DFT results

We ran rev-vdW-DF2 on WI₄* on Si-terminated t-WSi₂(112) (remark: the surface itself rearranges; some starts fell apart, so it may be short-lived) and found that its shortest interfacial W–Si bond, adsorbate W to surface Si is 2.46 Å, its nearest-neighbor distance from adsorbate W to surface W is 2.55 Å, its shortest interfacial I–Si bond, adsorbate I to surface Si is 2.62 Å and its longest W-I bond length in the adsorbate is 3.13 Å.